{"compound": "B₇N₆P", "space_group": "I4̄m2, #119", "system": "+2.25% biaxial strain in (001), no Poisson relaxation", "method": "PBEsol", "avg. NN distance rNN [Å]": 1.630, "minimum first-shell distance around B [Å]": 1.608, "first-shell B bond distance (max.) [Å]": 1.615}
{"compound": "Cu₂MnSn", "space_group": "Ama2, #40", "system": "+1.5% strain along the [100] axis, no transverse cell relaxation", "method": "PBEsol", "remark": "not the ground state", "avg. NN distance rNN [Å]": 2.607, "minimum first-shell distance around Cu [Å]": 2.550, "first-shell Cu bond distance (max.) [Å]": 2.930}
{"compound": "Ag₂NbZr", "space_group": "Amm2, #38", "system": "at the lattice parameters of ZrNbCu₂", "method": "r²SCAN", "avg. NN distance rNN [Å]": 2.605, "Ag-site bond length averaged over the 11 nearest neighbours [Å]": 2.787}
{"compound": "Al₁₃CdCo₂", "space_group": "Amm2, #38", "system": "+1% biaxial strain in (001), no Poisson relaxation", "method": "PBE", "avg. NN distance rNN [Å]": 2.551, "minimum first-shell distance around Co [Å]": 2.420, "first-shell Co bond distance (max.) [Å]": 2.804}
{"compound": "Na2TaNbO6", "space_group": "P4/mmm", "system": "-4.5% biaxial strain in the (001) plane, other dimensions held", "method": "PBEsol", "avg. NN distance rNN [Å]": 2.056, "minimum first-shell distance around Na [Å]": 2.663, "first-shell Na bond distance (max.) [Å]": 2.741}
{"compound": "Ba₂GeSe₄Sn", "system": "two-dimensional (2D) nanosheet", "method": "LDA", "avg. NN distance rNN [Å]": 2.818, "thickness between the outermost atoms [Å]": 9.182, "a-axis lattice constant [Å]": 4.253, "lattice constant b [Å]": 4.613, "avg. 1NN shell distance (Se site) [Å]": 3.020}
{"compound": "FeNbO₆Sr₂", "space_group": "P4/mmm, #123", "system": "at the lattice parameters of Ba₂FeNbO₆", "method": "PBEsol", "avg. NN distance rNN [Å]": 2.125, "Sr-site bond length averaged over the 12 nearest neighbours [Å]": 2.855}
{"compound": "Li2PbNAs", "space_group": "P4/mmm", "system": "+1% biaxial strain in the (001) plane, other dimensions held", "method": "PBE", "avg. NN distance rNN [Å]": 2.331, "minimum first-shell distance around Pb [Å]": 2.367, "first-shell Pb bond distance (max.) [Å]": 2.367}
{"compound": "Cd2SnZnO4", "space_group": "Pm", "system": "+2.4% biaxial strain in the (001) plane, other dimensions held", "method": "r²SCAN+D3(BJ)", "avg. NN distance rNN [Å]": 2.075, "minimum first-shell distance around Zn [Å]": 1.956, "first-shell Zn bond distance (max.) [Å]": 2.062}
{"compound": "B1 ClLi", "system": "+3% biaxial strain in (111), no Poisson relaxation", "method": "PBEsol", "avg. NN distance rNN [Å]": 2.581, "minimum first-shell distance around Cl [Å]": 2.581, "first-shell Cl bond distance (max.) [Å]": 2.581}
{"compound": "GaN", "space_group": "Fm3̄m, #225", "system": "at the lattice parameters of ScN", "method": "PBE", "avg. NN distance rNN [Å]": 2.255, "Ga-site bond length averaged over the 6 nearest neighbours [Å]": 2.255}
{"compound": "H₂Na₂OSe", "space_group": "Pm, #6", "system": "at the lattice parameters of Na₂H₂OS", "method": "LDA", "avg. NN distance rNN [Å]": 1.577, "avg. 1NN shell distance (Se site) [Å]": 1.504}